formula  symmetry  case  theory  remark  result
Li2AgF6  P-1  -  HSE  -  calculated minimum direct band gap 3.11 eV
AlGaTe₂  #36  -  r²SCANh  -  calculated bandgap 2.43 eV
RuCrY(001) slab  #74  -  r²SCAN  -  surface formation energy 1.65 J m⁻²
Cs4SiI3  I-43m  (310) surface  r²SCAN  perhaps lowered by a distortion  surface formation energy 0.10 J m⁻²
Cu₄TiAs₂P₂  #156  -  r²SCAN+rVV10  -  enthalpy of formation -0.30 eV/atom
BaZrF6  Fm-3m  -  r²SCAN  -  enthalpy of formation -4.09 eV/atom
Ga₂RhCa  #63  -  r²SCAN  -  enthalpy of formation -0.69 eV/atom
Mo(N3)2  P-3m1  double counting: following, bands: r2scan, kelvin: 600  r²SCAN+DMFT at 600 K, paramagnetic  -  DMFT gap in the paramagnetic phase 0.0 eV; DMFT mass enhancement 1.13; DMFT electronic specific heat coefficient per formula unit 5.8 mJ/(mol K²); largest long-lived local moment of the paramagnet along a single axis from dynamical mean-field theory 0.16 μ_B; largest DMFT instantaneous local moment m_inst along the spin quantisation axis 1.59 μ_B
K3OsNb2O9  P63/mmc  -  r²SCAN  -  magnetization M 0.00 μB/atom
Fe₂₄AsS₂₃  #99  -  r²SCAN  -  enthalpy of formation -0.52 eV/atom
Ni₃Fe₂MgSb₃  #44  -  r²SCAN  -  B_0 110 GPa
NbCu₃BaO₅  #2  -  HSE  -  enthalpy of formation -1.86 eV/atom